DFT results

HSE06 on r2SCAN geometries run on amorphous InGaZnO4 (cooled at 3 K/ps), Ga atom (neighbours O at 1.81, 1.85 and 1.88 Å; nearest metal Ga at 2.55 Å; 1.89 Å from the defect) with the most spin in its sphere at an O vacancy (charge +1; the missing O was bonded to 3 Ga; nearest metals Ga at 1.9 Å, Ga at 1.9 Å, Ga at 2.2 Å, Ga at 2.9 Å and Zn at 3.4 Å) (remark: not checked against measurements; a learned potential made the glass; this method's Ga and In couplings were 30 to 70% too small in two measured radicals; the isotropic part lacks core polarization; this form is never the stable one in HSE06) finished: Fermi contact term of the ⁶⁹Ga nucleus = 1422 MHz, ⁶⁹Ga principal hyperfine coupling (smallest in magnitude) = 1335 MHz, principal ⁶⁹Ga HFCC (middle in magnitude) = 1339 MHz, principal ⁶⁹Ga hyperfine coupling constant of largest magnitude = 1590 MHz